Calculated properties

According to DFT-PBEsol, a neutral Ar interstitial defect in Au$_{5}$Ba$_{2}$Ge$_{3}$ (space group P$\bar{4}$m2) (30-atom supercell, elemental reference states) has a defect formation enthalpy ΔH$_{f}$ of 3.61 eV. According to DFT (r2SCAN), a neutral Ge-site vacancy (4-fold site) in Ni$_{4}$La$_{2}$MgGe$_{3}$ (space group P$\bar{4}$m2) (30-atom host supercell) has an average outward displacement of the defect's nearest neighbors of 0.285 Å and a greatest distance moved by any host atom of 0.290 Å. According to hybrid DFT (HSE06), the calcium dioxide (100) surface (space group Pna2$_{1}$) (d$_{slab}$ = 7.0 Å) has a calculated bandgap of 4.10 eV. According to mBEEF, Al$_{3}$NiRh$_{2}$TiHf$_{2}$ (space group Amm2) has a density of states within about 0.4 eV of the Fermi energy of 0.486 states/eV per atom. According to DFT-PBEsol, MnB (space group I41/amd) has a density of states within about 0.4 eV of the Fermi energy of 0.751 states/eV per atom, a spin polarisation in the vicinity of the Fermi level of 26.63 % and a largest atomic spin magnetic moment of 1.478 Bohr magnetons. According to hybrid DFT (HSE06), Ga$_{2}$Zn$_{5}$La (space group Immm) has a density of states within about 0.2 eV of the Fermi energy of 0.243 states/eV per atom. At the DFT-PBEsol level, the Co$_{4}$MgGe$_{6}$ (001) surface (space group I$\bar{4}$2m) (d$_{slab}$ = 8.6 Å) (remark: doubtful: the average over energy may be far from the value at the Fermi level itself, and can even change the other way) shows a density of states within about 0.2 eV of the Fermi energy of 0.380 states/eV per atom. According to MS-B86bl, a neutral Rb vacancy (site 1 of 3) in FrRb3Se2 (space group P-4m2) (24-atom cell, from the pure elements) (remark: doubtful: it includes the strain energy of another functional's geometry) has a defect formation enthalpy ΔH$_{f}$ of 2.20 eV.